First-principles data

When Al2AsP (I-42d) (temperature: 300) is calculated with PET-OMAD, anharmonic (SCPH), on a structure that the potential relaxed and DFT didn't, the lowest static frequency in the superlattice at 300 K by SCPH in a learned potential is 56 cm⁻¹, the static frequency of the softest mode that doubles the cell at 300 K by SCPH in a learned potential is 75 cm⁻¹, the static frequency of the lowest optical mode at Γ, if it's polar, at 300 K by SCPH in a learned potential is 100 cm⁻¹, the anharmonicity σ, with zero-point motion, at 300 K by SCPH in a learned potential is 0.19, the vibrational free energy at 300 K by SCPH in a learned potential is 11.9 meV per atom and the temperature from which it is stable by SCPH in a learned potential is 0.0 K.
We ran PET-OMAD, anharmonic (SCPH), on a structure that the potential relaxed and DFT didn't on Ga2Al4O9 (C2/m) (temperature: 300) and found that its lowest static frequency in the superlattice at 300 K by SCPH in a learned potential is 86 cm⁻¹, its static frequency of the softest mode that doubles the cell at 300 K by SCPH in a learned potential is 86 cm⁻¹, its anharmonicity σ, with zero-point motion, at 300 K by SCPH in a learned potential is 0.20, its vibrational free energy at 300 K by SCPH in a learned potential is 66.2 meV per atom, its temperature from which it is stable by SCPH in a learned potential is 0.0 K and its anharmonicity σ, without zero-point motion, at 300 K by SCPH in a learned potential is 0.18.